Computed values

| compound | space group | system | theory | remark | result |
|---|---|---|---|---|---|
| monoclinic Na2LiRh3O6 | C2/m | (010) slab, 14.1 Å film | r²SCAN+D3(BJ)-ATM | - | surface formation energy 2.22 J/m2 |
| cubic Zr4C3N | Pm-3m | point defect Vac_Zr^0 (next to 6 C), 32-atom cell, from the pure elements | PBE | - | energy of formation 8.15 eV |
| Bi6Sb2Se11S | - | sheet | PBEsol | - | E_mix (reference: Bi3SbSe6 and Bi3SbS6 sheets of the same type) 1.781 meV/atom |
| hexagonal ordered Mg0.5Zn0.5Se | P63mc | (10-10) slab, 3.6 Å film | LDA | doubtful: it includes the strain energy of another functional's geometry | surface formation energy 0.41 J/m2 |